Task: estimate the r2SCAN result for monoclinic OsO4 (C2/c).
Answer: mass per unit volume 5.23 g/cc, energy relative to the most stable decomposition products -174 meV/atom and cohesive energy (E_coh) 4.92 eV per atom
In the lab, it shows a density of 4.91 g/cm³ (295 K).